| Crystal | Case | Method | Remark | Result |
|---|---|---|---|---|
| Si0.5Ge0.5(100)-(2×1), with one F on each dimer atom | etch step (*Si)GeF3 + F(g) → *Si• + GeF4(g) (F• breaking the last Ge-Si back bond, from the Ge side; once the site has reacted with 2 F2), at a site where one Ge atom starts bonded to F at 1.70, F at 1.74, F at 1.75, Si at 2.38 Å, 1.22 nm² cell | rev-vdW-DF2//r²SCAN+rVV10 | not checked against measurements; one random arrangement of the alloy | ΔE (separated reactants → separated products) -3.05 eV |
| the reaction chd* → cyclo[CH2CHCHCHCHCH]* + H* on Ru(0001) precovered with 9.8 O per nm² | 1.02 nm² cell, chd: 1,3-cyclohexadiene | r²SCAN+rVV10//rev-vdW-DF2 | not checked against measurements; the layer rearranges into a higher form than its reference, and a lower one may exist; an adsorbed state may be short-lived | reaction energy for separately adsorbed reactants and products -0.46 eV |
| dissociation of adsorbed HCO into adsorbed CO and H on Mo(321) | - | RPBE//rev-vdW-DF2 | not checked against measurements | reaction energy for separately adsorbed reactants and products -0.45 eV |
| Pt(CH$_2$CHCH$_2$)$_2$_ad → Pt(CH$_2$CHCH$_2$)(CH$_2$CHCH)_ad + H_ad on PtSi (011) (Si-terminated, axes b < a < c) | - | RPBE//rev-vdW-DF2 | this method puts whole depositions too far uphill | reaction energy for separately adsorbed reactants and products -0.20 eV |
| bare (001) face of TiSi$_2$ in the C54 structure (Strukturbericht notation) | reaction HfCl4 → HfCl3* + Cl* at a full inhibitor layer of aniline (bound by aniline → C6H6N* + H*; 4.5 per nm²), 1.57 nm² surface unit cell | optB88-vdW//r²SCAN+rVV10 | not checked against measurements; the inhibitors move aside, over an unknown barrier; the slab has a lower form | final-state energy with products adsorbed, relative to reactants at infinite separation 1.51 eV |
| the reaction CO* → C* + O* on Ni(111) | - | optB88-vdW//rev-vdW-DF2 | not checked against measurements | reaction energy for separately adsorbed reactants and products 1.19 eV |
| dissociation of adsorbed SiBr$_2$CH$_3$ into adsorbed CH$_3$ and SiBr$_2$ on the Si-terminated TaSi$_2$(10-12) surface | - | rev-vdW-DF2 | not checked against measurements | reaction energy for separately adsorbed reactants and products 0.14 eV |
| the reaction TiCl4* + AlCl3* → AlCl4* + TiCl3* on Al-terminated Al3Ti(110) | - | rev-vdW-DF2 | this method puts whole depositions too far uphill | reaction energy for separately adsorbed reactants and products 0.73 eV |
| OH-terminated α-cristobalite SiO$_2$(101) (single silanols, 4.9 OH/nm²) | reaction O-H* + MoOCl4 → O-MoCl4(OH)*, 1.63 nm² surface unit cell | optB88-vdW//r²SCAN+rVV10 | not checked against measurements | final-state energy with products adsorbed, relative to reactants at infinite separation -0.50 eV |
| bond scission in SiH$_3$Br* yielding SiH$_3$* + Br* on Si-terminated TiSi(210) (axes chosen so that b < c < a) | - | rev-vdW-DF2 | not checked against measurements | reaction energy for separately adsorbed reactants and products -0.17 eV |
| amorphous SiOCN with 11 at.% H (Si$_{40}$O$_{40}$N$_{18}$C$_{10}$H$_{14}$ model) | reaction Si-O + H2O → Si-OH + H-O of one molecule with one Si-O bond, one bond chosen for a low TS, 1.68 Å long, coordination 2 O + 2 C at the attacked Si and 2 Si at the leaving O, angle at that O 133° | r²SCAN on r²SCAN+rVV10 geometries | the same calculation in r2SCAN+rVV10 missed its lab check on reaction energies; the glass is a bond-switching model; the attacked bond doesn't fully break | ΔE$_{rxn}$ (vs. free molecule + empty glass, negative = favourable) 0.42 eV |
| the reaction SiH3N(C(CH3)(NCH3))(CH3)* → SiH2N(C(CH3)(NCH3))(CH3)* + H* on Cu(111) | - | RPBE//rev-vdW-DF2 | not checked against measurements | reaction energy for separately adsorbed reactants and products -0.74 eV |
| reaction Ta(CH3NCH2)(N(CH3)2)* → Ta(N(CH3)2)* + CH3NCH2* on Al-terminated Al3Ta(110) | - | r²SCAN+rVV10//rev-vdW-DF2 | this method puts whole depositions too far uphill | reaction energy for separately adsorbed reactants and products 1.41 eV |
| the reaction Al(CH3)F2* → Al(CH3)F* + F* on Rh(111) | - | optB88-vdW//rev-vdW-DF2 | this method puts whole depositions too far uphill | reaction energy for separately adsorbed reactants and products 0.89 eV |
| amorphous Si$_3$N$_4$ with 4.3×10¹⁴ cm⁻² NH$_2$ and 4.3×10¹⁴ cm⁻² NH | reaction N-H* + Mo(NMe2)4 → N-Mo(NMe2)3* + HNMe2 (Mo(NMe2)4 = tetrakis(dimethylamido)molybdenum), 1.16 nm² surface unit cell | ωB97M-V//r²SCAN+rVV10 | not checked against measurements; its edge-sharing tetrahedra may be unusually reactive; one patch of a glass that a learned potential made; the slab has a lower form | reaction energy between isolated reactants and isolated products -0.53 eV |
| reaction W((CH3)3CN)2(N(CH3)2)* → W((CH3)3CN)2* + N(CH3)2* on W(110) | - | rev-vdW-DF2 | this method puts whole depositions too far uphill | reaction energy for separately adsorbed reactants and products -0.44 eV |
| methylated silica glass (SiCOH) with equal numbers of methyl groups and Si atoms (simulation cell Si$_{22}$C$_{22}$O$_{33}$H$_{66}$) | reaction Si-O + HBr → Si-Br + H-O of one molecule with one Si-O bond, for one representative 1.63 Å Si–O bond, attacked Si coordinated by 3 O and 1 C, leaving O by 2 Si, Si–O–Si angle 148° | PBE0-D3(BJ) on r²SCAN+rVV10 geometries | the same calculation in r2SCAN+rVV10 missed its lab check on reaction energies; the glass is a bond-switching model | ΔE$_{rxn}$ (vs. free molecule + empty glass, negative = favourable) 0.43 eV |
| dissociation of adsorbed CH$_3$CH(CH$_2$)OH into adsorbed CH$_3$C(CH$_2$)OH and H on Ir(111) | - | optB88-vdW//rev-vdW-DF2 | not checked against measurements | reaction energy for separately adsorbed reactants and products -0.22 eV |
| dissociation of adsorbed CHNH$_2$ into adsorbed CHNH and H on Co(0001) | - | RPBE//rev-vdW-DF2 | not checked against measurements | reaction energy for separately adsorbed reactants and products -0.40 eV |
| AlN(0001) fully covered by NH$_2$ and NH$_3$ in a 3:1 ratio, one per top Al site | reaction NH2* + AcOH → OAc* + NH3 (AcOH = acetic acid), 1.00 nm² surface unit cell | rev-vdW-DF2//r²SCAN+rVV10 | not checked against measurements; the polar slab has an unscreened field | final-state energy with products adsorbed, relative to reactants at infinite separation -0.81 eV; reaction energy between isolated reactants and isolated products -0.56 eV; ΔE$_{des}$ (gaseous product) 0.25 eV |
| otherwise clean 2×1-reconstructed Si(001) under an in-plane strain of −3.0% | reaction SiH2Cl* → SiH2* + Cl* (decomposition of an adsorbed fragment; the group's Cl moves to a surface Si atom that is three or more bonds from its site, and its Si atom bonds to a surface Si atom that is two bonds from its site) at the two atoms of one dimer (Si-SiH2Cl and Si-Cl), surface cell area 2.22 nm² | HSE06-D3(BJ)//r²SCAN+rVV10 | not checked against measurements | ΔE$_r$ to the product at the lowest-energy site found -0.85 eV |
| amorphous Al2O3 with 7.2 OH per nm² | reaction Mo(CO)6 → Mo(CO)5* + CO at a full inhibitor layer of butylamine (bound by BuNH2 + OH* → C4H10N* + H2O; 3.6 per nm²), 1.11 nm² cell | rev-vdW-DF2//r²SCAN+rVV10 | not checked against measurements; one patch of a glass that a learned potential made; the separated products may be too high; the slab has a lower form | reaction energy between isolated reactants and isolated products 0.94 eV |
| reaction between surface-bound Ta(CH₃O)₂(NH) and one hydrogen adatom to give Ta(CH₃O)(NH) and CH₃OH, both adsorbed, on the N-terminated (10-11) face of epsilon-phase TaN | - | RPBE//rev-vdW-DF2 | this method puts whole depositions too far uphill | reaction energy for separately adsorbed reactants and products 1.58 eV |
| amorphous HfO2 with 6.7 OH per nm² | reaction C4H4N* + H2O → pyrrole + OH* at a full inhibitor layer of pyrrole (bound by pyrrole + OH* → C4H4N* + H2O; 3.3 per nm²), 1.19 nm² cell | rev-vdW-DF2//r²SCAN+rVV10 | r2SCAN+rVV10 missed its lab check on layers' densities and losses; one patch of a glass that a learned potential made | final-state energy with products adsorbed, relative to reactants at infinite separation -1.12 eV; reaction energy between isolated reactants and isolated products -0.36 eV; ΔE$_{des}$ (gaseous product) 0.76 eV |